LDA gives chromium thiobromide (CrSBr) (space group #59) (antiferromagnetic order between adjacent (010) planes) (remark: doubtful: it includes the strain energy of another functional's geometry) an energy difference ΔE relative to the ferromagnetically initialised solution of 65.69 meV per Cr atom.